Calculated properties

[r2SCAN+U] NiCo2ReO6 (R3): ΔH_f = -1.43 eV atom⁻¹
[DFT-r2SCAN] CrMnGaC (P63mc): ΔH_f = -0.12 eV atom⁻¹
[r2SCAN+U] Sr5Fe2MoO12 (R3): ΔH_f = -2.48 eV atom⁻¹
[r2SCAN+U] Cs3NiO2(O2)2 (P-1): ΔH_f = -1.11 eV atom⁻¹
[HSEsol] BaSrAg2P2 (Pmma): ΔH_f = -0.85 eV atom⁻¹
[r2SCAN+U] NaCo2VO6 (Cm): ΔH_f = -1.67 eV atom⁻¹
[r2SCAN+U] CuZnTi2O6 (Pc): ΔH_f = -2.43 eV atom⁻¹
[DFT-r2SCAN] Zr3Os (Cmcm): ΔH_f = -0.25 eV atom⁻¹
[r2SCAN+U] Rb3Ni3PtO8 (R-3c): ΔH_f = -1.18 eV atom⁻¹
[DFT-r2SCAN] Mg2Ni3GaH2 (P4/mmm): ΔH_f = -0.26 eV atom⁻¹
[DFT-r2SCAN] NiRu2B2 (P4/mbm): ΔH_f = -0.22 eV atom⁻¹
[DFT-PBE] LiMn3Pd2Sb3 (I-4m2): ΔH_f = -0.12 eV atom⁻¹
[DFT-r2SCAN] UCN (C2/m): ΔH_f = -0.93 eV atom⁻¹
[r2SCAN+rVV10] PbBiO2F (Pnma): ΔH_f = -1.68 eV atom⁻¹
[DFT-r2SCAN] Th3C (Immm): ΔH_f = -0.17 eV atom⁻¹
[DFT-r2SCAN] HfTaIr6 (P4/mmm): ΔH_f = -0.81 eV atom⁻¹
[r2SCAN+rVV10] FeGa2Ge (P42/mnm): ΔH_f = 0.02 eV atom⁻¹
[DFT-r2SCAN] TaVMn (Imma): ΔH_f = -0.17 eV atom⁻¹
[r2SCAN+rVV10] Nd(OH)3·H2O (P21/m): ΔH_f = -1.76 eV atom⁻¹
[r2SCAN+rVV10] Mg3Br4Cl2 (C2/c): ΔH_f = -1.88 eV atom⁻¹
[DFT-HSE06] VTcF6 (R-3): ΔH_f = -2.77 eV atom⁻¹
[r2SCAN+rVV10] Cu2V4O11 (C2/m): ΔH_f = -2.16 eV atom⁻¹
[DFT-r2SCAN] SrLaAlO4 (I4mm): ΔH_f = -3.44 eV atom⁻¹
[r2SCAN+D4] S3O5F6 (P1): ΔH_f = -1.58 eV atom⁻¹
[r2SCAN+rVV10] Cs3RbTe4 (P-6m2): ΔH_f = -1.03 eV atom⁻¹
[DFT-PBE] LiSiBO4 (I-4): ΔH_f = -2.50 eV atom⁻¹
[DFT-PBE] AgTaS3 (Cmcm): ΔH_f = -0.68 eV atom⁻¹
[DFT-r2SCAN] orthorhombic Co2P: ΔH_f = -0.41 eV atom⁻¹; vs expt.: formation enthalpy = -45 kcal/mol (298 K)
[DFT-PBE] K3VS4 (Cmc21), ISPIN = 1: ΔH_f = -1.17 eV atom⁻¹
[DFT-r2SCAN] Li2BeGeO4 (Pc): ΔH_f = -2.37 eV atom⁻¹
[DFT-r2SCAN] ScTiGa2 (Fm-3m): ΔH_f = -0.48 eV atom⁻¹
[r2SCAN+U] LiMo2O4 (Imma): ΔH_f = -2.02 eV atom⁻¹